Computed values

Within DFT (LDA), a neutral Se interstitial in orthorhombic Cd$_4$SSe$_3$ (space group Amm2, no. 38) (32-atom supercell, referenced to the pure elements) (remark: doubtful: it includes the strain energy of another functional's geometry) is found to have an energy of formation of 1.06 eV.

A neutral S-on-Pt antisite in TiPtS4 (space group P-3m1) (36-atom cell, from the pure elements) was studied in rev-vdW-DF2 (remark: doubtful: it includes the strain energy of another functional's geometry), where its energy of formation equals 1.99 eV.

A neutral N vacancy in orthorhombic MgLaNO (space group Pmc2$_1$, no. 26) (32-atom supercell, referenced to the pure elements) was studied in DFT (r2SCAN), where its energy of formation equals 2.76 eV.

Within PET-MAD-S 1.6 (machine-learned potential), a neutral P interstitial in monoclinic Ga$_2$Al$_4$P$_3$Sb$_3$ (space group Pm, no. 6) (48-atom supercell, referenced to the pure elements) is found to have an energy of formation of 2.21 eV.

Within DFT (LDA), a neutral Sn vacancy (site 3 of 6) in trigonal Sn$_6$GeSi$_5$ (space group P3m1, no. 156) (36-atom supercell, referenced to the pure elements) (remark: doubtful: it includes the strain energy of another functional's geometry) is found to have an energy of formation of 0.78 eV.

A neutral Ru-on-Cu antisite (site 3 of 3) in monoclinic Ti$_6$RuCu$_5$ (space group Cm, no. 8) (36-atom supercell, referenced to the pure elements) was studied in MACE-MPA-0 (machine-learned potential), where its energy of formation equals -0.46 eV.

Within DFT (PBEsol), a neutral Si vacancy (9-fold site) in rhombohedral Pt$_2$NiSi$_4$ (space group R-3m, no. 166) (28-atom supercell, referenced to the pure elements) is found to have an energy of formation of 2.04 eV.

A neutral Te vacancy (6-fold site) in orthorhombic BaCaMgTe$_3$ (space group Cmcm, no. 63) (36-atom supercell, referenced to the pure elements) was studied in r²SCAN+D3(BJ), where its energy of formation equals 3.95 eV.

A neutral Na-on-Mo antisite in rhombohedral NaMoCl$_6$ (space group R-3, no. 148) (32-atom supercell, referenced to the pure elements) was studied in DFT (PBEsol), where its energy of formation equals 3.87 eV.

Within PET-OMAD-S (machine-learned potential), a neutral C vacancy (site 1 of 5) in TiMo2Si2C5 (space group P3m1) (40-atom cell, from the pure elements) is found to have an energy of formation of 0.78 eV.

A neutral Sc-on-Y antisite in YScCSe (space group R3m) (64-atom cell, from the pure elements) was studied in DFT (r2SCAN), where its energy of formation equals 0.15 eV.

Within PET-OMAD-S+D3(BJ) (machine-learned potential), a neutral Li interstitial in In4Se3S (space group Pmm2) (32-atom cell, from the pure elements) is found to have an energy of formation of -1.22 eV.